First-principles data

Crystal	Symmetry	System	Functional	Remark	Result
ZrTaSe2Te2	P-3m1	Nb substituting for Ta, 14.3% Nb	optB88-vdW	doubtful: the cells may differ in a second way, such as a distortion that only some of them made, so their differences needn't come from the stated change	N(E) within ~0.4 eV of EF 0.416 states/eV per atom
D022 TaAl3	I4/mmm	-	rev-vdW-DF2	-	N(E) within ~0.4 eV of EF 0.196 states/eV per atom
LaNiAl	P21/c	tin substitutional on aluminum (Sn_Al), substituted fraction x = 1/8	LDA	-	N(E) within ~0.4 eV of EF 0.624 states/eV per atom
Fe2Pt3Ni3	F222	neutral nickel-on-platinum antisite (Ni_Pt) (next to 4 Fe, 4 Ni and 4 Pt), 32 atoms per supercell	HSE06	doubtful: the cells may be in different spin or electronic states, so their differences needn't come from the stated change	N(E) within ~0.4 eV of EF 0.246 states/eV per atom; spin polarisation near the Fermi level -33.62 %; net spin magnetic moment per cell 45.09 μB
Zr6Al2P	P-62m	neutral missing zirconium atom (V_Zr) (11-fold site), 27 atoms per supercell	r2SCAN+D3(BJ)	-	N(E) within ~0.4 eV of EF 0.836 states/eV per atom
Sc6Sn2O	P-3m1	neutral Sn-on-Sc antisite, 27-atom cell	r2SCAN	-	N(E) within ~0.4 eV of EF 0.948 states/eV per atom
NbW2MoS8	Pmm2	neutral missing tungsten atom (V_W) (site 1 of 2), 24 atoms per supercell	r2SCAN+rVV10	-	N(E) within ~0.4 eV of EF 0.532 states/eV per atom
rhombohedral Po	-	-	HSE06	-	N(E) within ~0.4 eV of EF 0.508 states/eV per atom